Compound, Space group, Functional, Result
Ti4Mn3Ga, #47, r²SCAN, theoretical density 6.12 g/cm^3
Na3Pb2USe6, #12, r²SCAN+rVV10, electron DOS effective mass 7.9 mₑ; 300 K effective density of conduction-band states N_C 5.6e+20 cm⁻³; CB1–CB2 separation within the CBM spin channel 0.00 eV; hole effective mass 0.85 mₑ; valence-band density-of-states effective mass 2.6 mₑ; valence band effective density of states N_v at 300 K 1.1e+20 cm⁻³
Rb2TlTeS, #11, r²SCAN+rVV10, volume-normalised absorption cross-section of a small spherical particle in water over 400–700 nm 7.9 μm²/μm³; volume-normalised absorption cross-section of a small spherical particle in water over 700–1350 nm 13 μm²/μm³
CuCo5O8, #166, r²SCAN+U, average QTAIM atomic volume of Cu 7.5 Å^3; average QTAIM atomic volume of Co 8.6 Å^3; average QTAIM atomic volume of O 10.4 Å^3